Computed values

We ran r²SCAN+rVV10 on KBaBiCl6 (space group Pc, monoclinic) and found that its E_form is -2.07 eV per atom. When K2PbNi2(CN)4 (space group I4/mmm) is calculated with r²SCAN, the E_form is -0.12 eV per atom. When V3SiB5 (space group Cmcm) is calculated with GGA-PBE, the E_form is -0.69 eV per atom. We ran GGA-PBE on CaBrCl (space group P21/c, monoclinic) and found that its E_form is -2.23 eV per atom. When Cs2CuVS4 (space group C2/c, monoclinic) is calculated with r²SCAN+rVV10, the E_form is -1.25 eV per atom. When Rb3Cu3Sb2 (space group R-3m) (no spin) is calculated with r²SCAN+rVV10, the E_form is -0.25 eV per atom. We ran r²SCAN on olivine-type LiScSiO4 and found that its E_form is -3.23 eV per atom. When ThMgSi (space group I4/mmm, tetragonal) is calculated with r²SCAN, the E_form is -0.54 eV per atom. When Er2NiSb2 (space group P-4m2) is calculated with r²SCAN, the E_form is -1.11 eV per atom. In experiments on TiCl3 (phase not stated), the formation enthalpy is -172.3 kcal/mol, or -1.868 eV/atom (298 K, reduction equilibria). We ran r²SCAN+U on TiCl3 (space group P-1, triclinic) and found that its E_form is -1.78 eV per atom. We ran r²SCAN+U on ZnCoMnO4 (space group Imma, orthorhombic) and found that its E_form is -1.67 eV per atom. We ran r²SCAN on Al3PSe3 (space group Cm, monoclinic) and found that its E_form is -0.91 eV per atom.